{"compound": "OH-terminated α-cristobalite SiO2(101) with 4.9 single Si-OH groups per nm²", "system": "loss peak (mostly the O-H stretch of weakly hydrogen-bonded OH bonded to Si; the higher in wavenumber of 2 such) in the infrared difference spectrum (after less before, reacting groups only, field normal to the surface, 20 cm-1 line width) of the step O-H* + RuCp2 → O-Ru(C5H5)* + CpH, 1.6 nm² supercell", "method": "r²SCAN+rVV10", "remark": "not checked against measurements; the product may have lower forms", "infrared intensity lost (per cell, as that of one line of the same height) [km/mol]": 7.6}
{"compound": "monoclinic HfO2", "system": "C_{O}-Y_{Hf} pair, ground-state configuration in each charge state", "method": "DD-r²SCAN", "remark": "the supercell may bias an open shell's anisotropy; not checked against measurements", "slope of the formation energy with tensile biaxial strain in the (001) plane (charge +2, Fermi level at the valence band top) [meV/%]": -181, "slope of the formation energy with tensile strain under uniaxial stress along [100] (charge +2, Fermi level at the valence band top) [meV/%]": -17}
{"compound": "free-standing ZrO2 slab (parent phase: antipolar orthorhombic Pbca, orientation: (100), cation layers: 6)", "system": "2 adsorbed HF per face per 27 Å² surface unit cell, indices based on a 10.1 × 5.3 × 5.1 Å unit cell", "method": "r²SCAN+rVV10", "remark": "not checked against measurements; the bare film is only metastable", "energy change from the bare film (per HF taken up, negative if favorable) [eV]": -2.455}
{"compound": "HfSiO4", "space_group": "I41/amd", "system": "La on Hf's site next to interstitial H, charge -1, spin 1/2, about C1 symmetry, nucleus: O with 1 Si at 1.64 Å and 2 Hf at 2.12 to 2.20 Å, 2.14 Å from the atom with the most spin", "method": "r²SCAN on HSE06 geometries", "remark": "this charge is never the stable one", "quadrupole coupling eQVzz/h of ¹⁷O [MHz]": 2.61, "net spin on the atom (in its Voronoi cell) [electrons]": 0.045}
{"compound": "bare Rh(111) surface", "system": "ordered monolayer of the sulfonic acid C6H6O3S (R-SO3H → RSO3* + ½ H2, R = phenyl)", "method": "optB88-vdW on rev-vdW-DF2 geometries", "remark": "not checked against measurements; a small difference, which magnifies errors", "reaction energy per added molecule (on going from 3.22 to 4.02 per nm², negative if favourable) [eV]": -2.4, "reaction energy per added molecule (on going from 4.02 to 4.60 per nm², negative if favourable) [eV]": -1.4}
{"compound": "amorphous Al2O3 with 7.2 OH per nm²", "system": "surface O atom (bonded to H and Al, and to Zn of the adsorbate; 0.5 Å below the adsorbate-free surface's top heavy atom) beside the adsorbed product of the step O-H* + ZnEt2 → O-ZnEt* + C2H6, coverage 0.90 per nm²", "method": "PBEsol ΔSCF on r²SCAN+rVV10 geometries", "remark": "its lab check passed, but had no case like this; one small patch, and a learned potential made the glass; the surface is metastable, as it has a lower form; the product may have lower forms", "core-level O 1s binding energy (from the vacuum level of the adsorbate-free surface, calibrated to one measured line) [eV]": 537.65, "core-level O 1s binding-energy shift (relative to the substrate's own line) [eV]": 1.61}
{"compound": "wurtzite AlN", "space_group": "P63mc, #186", "system": "Y_{Al}-V_{N} pair, charge 0, spin 1/2, about Cs symmetry, nucleus: N with 4 Al at 1.92 to 1.93 Å and 1 Y at 2.85 Å, 2.85 Å from the atom with the most spin", "method": "HSE06", "principal ¹⁴N hyperfine value (smallest in size) [MHz]": 19.6, "principal ¹⁴N hyperfine value (middle in size) [MHz]": 20.0, "principal ¹⁴N hyperfine value (largest in size) [MHz]": 26.7, "core-polarization part of the isotropic ¹⁴N hyperfine coupling [MHz]": -1.74}
{"compound": "amorphous Ga-Zn-O with Ga:Zn = 5:1", "system": "Ga atom (bonded to 4 O and 1 H; to 4 O without the defect; 2.08 Å from the defect) at an O vacancy holding one H (charge -1; as H on metal; the missing O was bonded to 2 Ga and 2 Zn; nearest metals Zn at 1.6 Å, Ga at 1.8 Å, Ga at 2.1 Å, Zn at 2.2 Å and Ga at 3.2 Å)", "method": "LAK on r²SCAN geometries", "remark": "such values missed their lab check; a learned potential made the glass; metals trap two of the electrons", "quadrupole coupling C_Q of ⁷¹Ga [MHz]": 14.8}